{"compound": "InRuSc", "system": "(10-10)-cut slab, about 11 Å thick (on the ordered crystal's own axes), with Si for the outermost In", "method": "DFT-PBEsol", "avg. NN distance r_NN [Å]": 2.549, "thickness t measured between outermost atomic centres [Å]": 8.740, "minimum distance d_min from a substitution site to any atom in the rest of the slab [Å]": 2.305}
{"compound": "MgS2O7", "space_group": "P-1", "system": "V substituting for S (4-fold site), 1 in 8", "method": "DFT-PBEsol", "substitutional energy [eV]": -0.97}
{"compound": "Y3Sc2Al3O12", "space_group": "Ia-3d", "system": "neutral Y-on-Sc antisite, 80-atom cell, from the pure elements", "method": "DFT-r2SCAN", "E_f [eV]": 0.66}
{"compound": "(001) InPdCa4 surface", "space_group": "C2/c", "system": "11.2 Å film", "method": "DFT-PBEsol", "calculated energy gap [eV]": 0.00}